Computed values

Co2KSe3 [Cmcm] / r2SCANh (remark: the magnetic order is undecided) / largest atomic moment 2.32 μB / magnetisation 0.00 T / lead of parallel spins over the best other order -47 meV per magnetic atom
InNaO [Cmcm] / DFT (r2SCAN) / density 4.99 g/cm³ / energy above competing phases 59 meV/atom / cohesive energy 3.39 eV/atom / states at Fermi level 0.10 per eV per atom
AsNbNi [Pnma] / DFT (r2SCAN) / bulk modulus 201 GPa
1T-ZrSe2 [P-3m1] / DFT (r2SCAN) / density 5.13 g/cm³ / energy above competing phases -145 meV/atom / cohesive energy 5.16 eV/atom; vs lab value: density 5.47 g/cm³, cohesive energy 5.09 eV per atom (heats of formation)